one C atom on free-standing graphene with a six-carbon vacancy (one hexagon) functionalized with 6 H atoms, one per rim carbon by r2SCAN+rVV10 (remark: barely checked against measurements; a lower site may be missing; a lower state that displaces an atom of the sheet isn't counted) => binding energy at the most stable site (relative to the free atom, positive if bound) 3.62 eV, deepest-site energy with respect to the adsorbed atom on the undefected layer -2.62 eV
fluorinated α-Al2O3(1-102) with 8.2 terminal and 8.2 bridging F per nm², etch step *AlF + *O + HF(g) + HF(g) → *AlF-F + *O-H + HF(g), where F is shared with Al (HF splitting its H-F bond over AlF and O, with a second HF as the proton's relay), at a site with one Al that starts bonded to O at 1.83, O at 1.85, O at 1.88, O at 1.94, O at 2.00 and F at 1.93 Å, 1.22 nm² cell by r2SCAN+rVV10 (remark: the saddle covers only a later part of the step; the surface is metastable, as it has a lower form; charges from the smooth valence density) => net atomic charge of the reacting Al in the TS from Bader analysis 2.51 e, net atomic charge of the reacting O in the TS from Bader analysis -1.54 e
wurtzite ZnO (P63mc), Ag on Zn's site next to F on O's site, charge 0 by DFT-r2SCAN (remark: such values missed their lab check, which had only other elements) => initial-state chemical shift of the Zn 2p binding energy with respect to the defect-free host, averaged over 2 atoms located 2.6 Å from the center of the defect 0.46 eV, Zn 2p XPS binding energy shift from the pristine host (initial-state approximation, one atom 2.7 Å away from the defect center) 0.46 eV, initial-state chemical shift of the Zn 2p binding energy with respect to the defect-free host, averaged over 2 atoms located 3.9 Å from the center of the defect -0.12 eV, initial-state chemical shift of the Zn 2p binding energy with respect to the defect-free host, averaged over 2 atoms located 4.2 Å from the center of the defect -0.15 eV
dissociation of H from adsorbed AlH3(N(CH3)3), leaving AlH2(N(CH3)3)* with H* also adsorbed, on the Al-terminated (100) facet of NiAl by rev-vdW-DF2 (remark: this method missed its lab check) => activation barrier relative to the adsorbed reactant 0.52 eV, apparent activation energy relative to the gas-phase reactant -2.27 eV
a-Si3N4 with coverages of 4.3 nm⁻² for F and 4.3 nm⁻² for NH, etch step (*N)3SiF + Cl(g) → (*N)2SiClF + *N• (Cl• breaking the Si-N back bond, from the Si side), at a site with one Si that starts bonded to F at 1.58, N at 1.73, N at 1.77 and N at 1.80 Å, whose 1.80 Å bond breaks, 1.16 nm² cell by transition-state theory on RPBE//r2SCAN+rVV10 (remark: r2SCAN+rVV10 missed its lab check on barriers; a barrierless path may exist; a lower path may exist; for an etchant aimed at that atom, though a free one may go elsewhere; its edge-sharing tetrahedra may be unusually reactive; one patch of a glass that a learned potential made; one site of one small amorphous model; semilocal DFT tends to lower or remove radicals' barriers; the surface is metastable, as it has a lower form) => log₁₀ of the surface reaction rate constant k (s⁻¹) from the adsorbed state at 25 °C 8.4
cubic Y2O3 (Ia-3), substitutional Ca impurity at the Y site complexed with a substitutional N impurity at the O site (Ca_Y–N_O), charge +2, C1 symmetry, local vibrational mode: the only one, mainly a stretch of O-N by DFT-r2SCAN (remark: its lab check passed, but had no case like this) => harmonic ¹⁴N → ¹⁵N isotope shift for the defect N atom -25.5 1/cm, harmonic isotopic shift on replacing ¹⁶O with ¹⁸O at a site 1.27 Å from the defect's N -35.9 1/cm
the gas-phase protolysis IrCl3 + CH3CH(CH3)OH → Ir(CH3CH(CH3)O)Cl2 + HCl by collision-limit rate theory on PBE0-D3(BJ)//ωB97X-D3(BJ) (remark: the same calculation in ωB97M-V missed its lab check on rates; no saddle was found, and the real rate may be far lower; needs a change of spin, so may be far slower; the pair may be trapped as a complex; strong spin-orbit coupling is left out) => log10 of the upper limit to the high-pressure rate constant (cm³ molecule⁻¹ s⁻¹) for the singlet pathway at 100 °C -14.6, log10 of the upper limit to the high-pressure rate constant (cm³ molecule⁻¹ s⁻¹) for the singlet pathway at 200 °C -14.1, log10 of the upper limit to the high-pressure rate constant (cm³ molecule⁻¹ s⁻¹) for the singlet pathway at 300 °C -13.7, log10 of the upper limit to the high-pressure rate constant (cm³ molecule⁻¹ s⁻¹) for the singlet pathway at 400 °C -13.5
Au (Fm-3m), free-standing (111) nanofilm (thickness 0.71 nm), 3 atomic layers, with 6.8 N atoms/nm² adsorbed in an ordered layer on the top face, 300 K, current along [1-21] by PBEsol on rescaled r2SCAN geometries (remark: not checked against measurements) => ballistic conductance per unit width 5.70 G₀/nm, specific ballistic conductance G_b/A 0.625 ×10¹⁵ S/m², area-normalized ballistic conductance relative to bulk 0.707, conductivity relative to bulk at the same constant relaxation time 0.400, ballistic conductance normalized to the clean-film value in the same crystallographic direction 0.680